DFT results

Be2SnSiN4 [Pc]; DFT-r2SCAN; mass density 4.77 g/cm3; decomposition energy (negative if stable) 50 meV per atom; cohesive energy E$_c$ 5.22 eV/atom
Fe$_2$AlB$_2$ (iron aluminum boride) [#55]; DFT-r2SCAN; mass density 5.95 g/cm3; decomposition energy (negative if stable) -57 meV per atom; cohesive energy E$_c$ 5.38 eV/atom; density of states at the Fermi level 0.12 per eV per atom
YMgWO$_5$ (yttrium magnesium tungsten oxide) [#55]; DFT-r2SCAN; mass density 6.50 g/cm3; decomposition energy (negative if stable) 61 meV per atom; cohesive energy E$_c$ 6.47 eV/atom
GaAgGe$_2$O$_6$ [#15]; DFT-r2SCAN; mass density 5.91 g/cm3; decomposition energy (negative if stable) 51 meV per atom; cohesive energy E$_c$ 4.66 eV/atom
TlY(C$_2$O$_4$)$_2$·4H$_2$O [#88]; r2SCAN+rVV10; mass density 3.08 g/cm3; decomposition energy (negative if stable) 39 meV per atom; cohesive energy E$_c$ 4.91 eV/atom
Mo$_{15}$N$_{16}$ (molybdenum nitride) [#8]; DFT-r2SCAN; mass density 8.71 g/cm3; cohesive energy E$_c$ 5.70 eV/atom; density of states at the Fermi level 0.31 per eV per atom
Ho$_2$MgRu$_2$Si$_3$ (holmium magnesium ruthenium silicide) [#63]; DFT-r2SCAN; mass density 7.35 g/cm3; decomposition energy (negative if stable) 95 meV per atom; density of states at the Fermi level 0.59 per eV per atom
alpha-cristobalite germanium(IV) oxide [#92]; DFT-r2SCAN; mass density 3.94 g/cm3; decomposition energy (negative if stable) 72 meV per atom; cohesive energy E$_c$ 4.93 eV/atom [measured: GeO2 (argutite, P42/mnm): density 6.28 g/cm³ (from X-ray cell); GeO2 (phase not stated): cohesive energy 340.9 kcal/mol (atomization energy per formula unit)]